DFT results

Within r2SCAN+rVV10, a neutral Sc atom on Al's site in H-covered AlN(0001)-2×2 with N adatoms (1.00 nm² cell) is found to have a mean length of the Sc atom's bonds to the host (in the top atomic layer (a covered site)) of 2.02 Å, a mean length of the Sc atom's bonds to the host (in the top atomic layer (a site that bears an adatom)) of 2.12 Å, a mean distance from Sc in the third atomic layer to its bonded host neighbours of 2.13 Å and a mean length of the Sc atom's bonds to the host (in the fifth atomic layer) of 2.05 Å.